Crystal; Symmetry; Case; Theory; Atomic RMSD from ideal lattice sites [Å]; Largest principal strain against the perfect crystal at equal volume, in any cell, uncertain by up to 2 points [%]
scandium trialuminide (Al3Sc); #221; randomly placed Mo atoms on Sc sites, 23% of Sc sites, equivalent to 5.8 per 100 total lattice sites; DFT (PBEsol); 0.09; 0.6